Relaxed structures from a DFT study of the reaction C2H5* + H* → C2H6(g) (recombinative desorption) at two bonded surface atoms (Ga-C2H5 and Sb-H) on otherwise clean GaSb(110)

They can include metastable forms and reference structures, such as a clean host or a free molecule. Learned potentials proposed many of the starting structures, and made any amorphous part.

A slab (C2Ga30H18Sb30), relaxed in r2SCAN+rVV10 with the first 24 atoms held:
80
Lattice="12.9505 0 0 0 12.2098 0 0 0 27.5" pbc="T T F"
H 2.158 3.586 6
H 6.475 3.586 6
H 10.792 3.586 6
H 2.158 9.691 6
H 6.475 9.691 6
H 10.792 9.691 6
H 0 0.906 6.122
H 4.317 0.906 6.122
H 8.634 0.906 6.122
H 0 7.011 6.122
H 4.317 7.011 6.122
H 8.634 7.011 6.122
Ga 0 0 7.404
Ga 4.317 0 7.404
Ga 8.634 0 7.404
Sb 2.158 4.579 7.404
Sb 6.475 4.579 7.404
Sb 10.792 4.579 7.404
Ga 0 6.105 7.404
Ga 4.317 6.105 7.404
Ga 8.634 6.105 7.404
Sb 2.158 10.684 7.404
Sb 6.475 10.684 7.404
Sb 10.792 10.684 7.404
Ga 2.158 2.961 9.499
Ga 6.473 2.974 9.518
Ga 10.792 2.97 9.52
Ga 2.167 9.079 9.521
Ga 6.473 9.075 9.515
Ga 10.788 9.077 9.516
Sb -0.001 1.439 9.58
Sb 4.318 1.441 9.578
Sb 8.631 1.449 9.571
Sb 4.318 7.546 9.586
Sb 0.001 7.56 9.57
Sb 8.633 7.552 9.577
Sb 2.166 4.495 11.658
Sb 6.474 4.483 11.7
Sb 10.786 4.487 11.706
Ga 4.329 6.026 11.734
Ga 8.626 6.02 11.714
Ga 12.946 6.012 11.692
Sb 2.162 10.565 11.726
Sb 6.482 10.576 11.706
Sb 10.78 10.584 11.703
Ga 0.001 12.099 11.708
Ga 4.321 12.103 11.706
Ga 8.629 12.124 11.701
Sb 4.351 1.463 13.845
Sb 8.617 1.478 13.84
Sb 12.94 1.463 13.845
Ga 2.171 2.947 13.803
Sb 12.945 7.595 13.824
Ga 10.783 3.005 13.921
Ga 6.479 3.057 13.947
Sb 4.338 7.487 13.919
Sb 8.615 7.547 13.881
Ga 6.443 9.09 13.921
Ga 10.765 9.106 13.922
Ga 2.22 9.075 13.953
Ga 12.772 5.634 15.522
Ga 4.319 11.673 15.527
Ga 8.631 11.682 15.51
Ga 12.946 11.667 15.517
Ga 8.587 5.542 15.58
Sb 2.221 4.606 15.881
Ga 4.551 6.056 16.156
Sb 6.463 4.225 16.314
Sb 10.748 4.234 16.314
Sb 2.154 10.396 16.282
Sb 6.481 10.386 16.266
Sb 10.785 10.385 16.271
H 1.969 3.485 17.144
H 3.551 7.842 17.673
C 4.347 7.109 17.826
H 5.279 7.671 17.946
H 3.132 5.684 18.939
C 4.07 6.235 19.045
H 4.861 5.5 19.207
H 3.989 6.833 19.957
